First-principles data

## SrV2O4 (space group P2_1/c)
r2SCAN+U results
maximum local magnetic moment: 1.52 μB
saturation magnetisation μ_0M_s: 0.00 T
lowest energy among non-FM spin configurations, referenced to FM: -8 meV per magnetic atom